Simulation summary

reaction HCOOH* → HCO* + OH* on Rh(111) precovered with 1.9 (MeCp) per nm², periodic surface cell of 1.57 square nanometres by optB88-vdW//rev-vdW-DF2 (remark: the same calculation in rev-vdW-DF2 missed its lab check on clean surfaces' barriers; any barrier to entering the layer is left out) => apparent activation barrier, referenced to the gas-phase reactant -0.37 eV
the reaction SiH2Cl2* → SiH2Cl* + Cl* on Si-terminated C54-TiSi2(111) precovered with 15.4 F per nm², 1.36 nm² cell by r2SCAN+rVV10//rev-vdW-DF2 (remark: the same calculation in rev-vdW-DF2 missed its lab check on clean surfaces' barriers; the layer has a lower arrangement that the search missed; the surface itself rearranges; counts from the reactant's rearranged layer; may include a further rebuilding of the surface) => apparent activation barrier, referenced to the gas-phase reactant 1.22 eV